An O atom (bonded to 1 Ga and 3 Zn; 3.48 Å from the defect) at an O vacancy holding one H (charge +1; as H on metal; the missing O was bonded to 3 In and 1 Zn; nearest metals Zn at 2.1 Å, In at 2.1 Å, In at 2.6 Å, In at 2.8 Å and Ga at 3.0 Å) in InGaZnO4 (amorphous) was studied in DFT (r2SCAN) (remark: such values missed their lab check; a learned potential made the glass; the structure isn't a minimum in HSE06), where its ¹⁷O NMR quadrupolar coupling parameter C_Q equals 2.68 MHz and its asymmetry η_Q of the quadrupole coupling tensor equals 0.52.

An O atom (bonded to 2 In, 1 Ga and 1 Zn at 1.87 to 2.27 Å) in non-crystalline In–Ga–Zn oxide with [In]:[Ga]:[Zn] = 1:3:6 (quenched sample no. 1, free of defects) was studied in LAK on r²SCAN geometries (remark: such values missed their lab check; a learned potential made the glass), where its ¹⁷O NMR quadrupolar coupling parameter C_Q equals 4.98 MHz.